First-principles data

At the r2SCAN+rVV10 level, CuGaTiTe3 in P21/m shows an optical reflectivity R at 450 nm of 43 %, an optical reflectivity R at 550 nm of 48 %, an optical reflectivity R at 633 nm of 50 % and an optical reflectivity R at 650 nm of 50 %.